Simulation summary

r2SCAN+rVV10 predicts that a-Ta$_{0.72}$Hf$_{0.18}$Al$_{0.1}$O$_x$ (remark: a learned potential made the glass) has a density of 7.480 g/cm³, a Young's modulus of 99.6 GPa, a mean coordination of the cations of 5.62, a mean bond length of 1.973 Å and a formation energy of -3.14 eV/atom.

r2SCAN with HSE06's shift predicts that a-Sn$_{0.46}$In$_{0.27}$Hf$_{0.16}$Ga$_{0.11}$O$_x$ (remark: a learned potential made the glass) has a refractive index at 633 nm of 2.048.

a learned potential gives a-Al$_{0.67}$Si$_{0.33}$O$_x$ a density of 2.640 g/cm³, a number density of 78.49 atoms/nm³ and a mean coordination of the cations of 4.272.

r2SCAN with HSE06's shift predicts that a-ZrSiO$_x$ (Zr:Si = 51:49) (remark: a learned potential made the glass) has a theoretical Tauc gap of 5.41 eV and a refractive index at 633 nm of 1.842.

r2SCAN+rVV10 predicts that a-La$_{0.65}$Ti$_{0.27}$Hf$_{0.08}$O$_x$ (remark: a learned potential made the glass) has a density of 5.976 g/cm³, a Young's modulus of 86.1 GPa, a mean coordination of the cations of 6.42, a mean bond length of 2.339 Å and a formation energy of -3.67 eV/atom.

r2SCAN gives Fe–Ni–Si–B metallic glass (66 at.% Fe, 16 at.% Ni, 6 at.% Si and 12 at.% B) (remark: a learned potential made the glass) a density of 7.454 g/cm³, a mean coordination of 12.3, a mean bond length of 2.496 Å and a formation energy of -0.00683 eV/atom.

r2SCAN predicts that a-Y$_{0.66}$Nb$_{0.28}$Ti$_{0.06}$O$_x$ (remark: a learned potential made the glass) has a static dielectric constant of 21.2.

r2SCAN+rVV10 predicts that amorphous Ge37Se50Te13 (remark: a learned potential made the glass) has a density of 4.571 g/cm³, a Young's modulus of 20.2 GPa, a mean coordination of 2.72, a mean bond length of 2.452 Å and a formation energy of -0.141 eV/atom.

HSE06 gives a-Ge–As–Te–Se (14 at.% Ge, 25 at.% As, 12.8 at.% Te and 48.2 at.% Se) (remark: a learned potential made the glass) a theoretical gap without tail states of 2.06 eV.

r2SCAN+rVV10 gives a-B$_{0.62}$Ba$_{0.33}$Si$_{0.05}$O$_x$ (remark: a learned potential made the glass) a mean bond length of 2.192 Å and a formation energy of -2.85 eV/atom.

r2SCAN with HSE06's shift predicts that a-Si39C33H28 (at.%, mass density 1.916 g cm⁻³) (remark: a learned potential made the glass; this method failed a lab check: refractive index) has a refractive index at 633 nm of 2.153.

r2SCAN with HSE06's shift predicts that a-Al$_{0.65}$Sr$_{0.35}$O$_x$ (remark: a learned potential made the glass) has a theoretical Tauc gap of 5.21 eV and a refractive index at 633 nm of 1.683.

r2SCAN predicts that amorphous Fe48Co26Al14Zr12 (remark: a learned potential made the glass) has a density of 7.103 g/cm³, a mean coordination of 12.5, a mean bond length of 2.664 Å and a formation energy of -0.0507 eV/atom.

r2SCAN predicts that a-InGaAlO$_x$ (In:Ga:Al = 69:21:10) (remark: a learned potential made the glass) has a static dielectric constant of 14.8.

r2SCAN+rVV10 gives amorphous silicon-boron-carbon (26 at.% Si, 8 at.% B and 66 at.% C, 2.548 g/cm3) (remark: a learned potential made the glass) a Young's modulus of 253 GPa, a mean bond length of 1.738 Å, a formation energy of 0.425 eV/atom and a pressure of -1.8 GPa.

r2SCAN predicts that Mo–Al–Y–Zr metallic glass (40 at.% Mo, 23 at.% Al, 20 at.% Y and 17 at.% Zr) (remark: a learned potential made the glass) has a density of 6.397 g/cm³, a mean coordination of 12.2, a mean bond length of 3.057 Å and a formation energy of 0.0224 eV/atom.

r2SCAN+rVV10 predicts that a-Al$_{0.72}$Sr$_{0.17}$Zn$_{0.11}$O$_x$ (remark: a learned potential made the glass) has a density of 3.609 g/cm³, a Young's modulus of 111 GPa, a mean coordination of the cations of 4.79, a mean bond length of 2.007 Å and a formation energy of -3.09 eV/atom.

r2SCAN with HSE06's shift predicts that amorphous Si76Li24 oxide (remark: a learned potential made the glass) has a theoretical Tauc gap of 7.11 eV and a refractive index at 633 nm of 1.485.

r2SCAN predicts that amorphous Si79Al11B10 oxide (remark: a learned potential made the glass) has a static dielectric constant of 4.04.

r2SCAN+rVV10 predicts that a-Si-La-Mg-O-N (cation ratio Si:La:Mg = 70:16:14, N/(N+O) = 0.61) (remark: a learned potential made the glass) has a density of 3.702 g/cm³, a Young's modulus of 144 GPa, a mean coordination of the cations of 4.59, a mean bond length of 1.985 Å and a formation energy of -1.95 eV/atom.

r2SCAN+rVV10 predicts that a-Sn$_{0.58}$Zn$_{0.22}$Hf$_{0.14}$Si$_{0.06}$O$_x$ (remark: a learned potential made the glass) has a density of 6.594 g/cm³, a Young's modulus of 117 GPa, a mean coordination of the cations of 5.52, a mean bond length of 2.043 Å and a formation energy of -2.09 eV/atom.

r2SCAN+rVV10 predicts that amorphous Si61Y39 oxide (remark: a learned potential made the glass) has a density of 3.539 g/cm³, a Young's modulus of 78.3 GPa, a mean coordination of the cations of 4.94, a mean bond length of 1.968 Å and a formation energy of -3.31 eV/atom.

r2SCAN with HSE06's shift gives a-Si-B-O-N (cation ratio Si:B = 60:40, N/(N+O) = 0.5) (remark: a learned potential made the glass) a theoretical Tauc gap of 4.99 eV and a refractive index at 633 nm of 1.713.

r2SCAN+rVV10 predicts that a-Ti$_{0.45}$Hf$_{0.31}$W$_{0.15}$Ta$_{0.09}$O$_x$ (remark: a learned potential made the glass) has a density of 6.333 g/cm³, a Young's modulus of 107 GPa, a mean coordination of the cations of 5.66, a mean bond length of 1.981 Å and a formation energy of -3.18 eV/atom.

r2SCAN+rVV10 gives amorphous tin indium zinc oxide (Sn$_{0.42}$In$_{0.37}$Zn$_{0.21}$O$_{1.605}$) (remark: a learned potential made the glass) a density of 6.569 g/cm³, a Young's modulus of 113 GPa, a mean coordination of the cations of 5.47, a mean bond length of 2.090 Å and a formation energy of -1.75 eV/atom.

r2SCAN+rVV10 predicts that a-Zn$_{0.42}$Ga$_{0.25}$Sn$_{0.21}$Si$_{0.12}$O$_x$ (remark: a learned potential made the glass) has a density of 5.249 g/cm³, a Young's modulus of 91.5 GPa, a mean coordination of the cations of 4.62, a mean bond length of 1.945 Å and a formation energy of -1.92 eV/atom.

r2SCAN with HSE06's shift gives a-Hf$_{0.62}$Sc$_{0.38}$O$_x$ (remark: a learned potential made the glass) a theoretical Tauc gap of 5.41 eV and a refractive index at 633 nm of 2.108.

r2SCAN+rVV10 predicts that amorphous Sb39Ge29S32 (remark: a learned potential made the glass) has a density of 4.793 g/cm³, a Young's modulus of 34.4 GPa, a mean coordination of 3.05, a mean bond length of 2.576 Å and a formation energy of -0.0375 eV/atom.

r2SCAN gives amorphous Fe87P13 (remark: a learned potential made the glass) a density of 7.274 g/cm³, a mean coordination of 12.4, a mean bond length of 2.579 Å and a formation energy of -0.0279 eV/atom.

r2SCAN with HSE06's shift predicts that a-Si-Al-Ca-O-N (cation ratio Si:Al:Ca = 62:27:11, N/(N+O) = 0.37) (remark: a learned potential made the glass) has a theoretical Tauc gap of 5.32 eV and a refractive index at 633 nm of 1.761.

r2SCAN predicts that a-In$_{0.5}$Hf$_{0.27}$Si$_{0.17}$Ge$_{0.06}$O$_x$ (remark: a learned potential made the glass) has a static dielectric constant of 14.0.

r2SCAN+rVV10 predicts that amorphous gallium indium tin oxide (Ga$_{0.48}$In$_{0.28}$Sn$_{0.24}$O$_{1.62}$) (remark: a learned potential made the glass) has a density of 6.205 g/cm³, a Young's modulus of 118 GPa, a mean coordination of the cations of 5.22, a mean bond length of 2.023 Å and a formation energy of -1.88 eV/atom.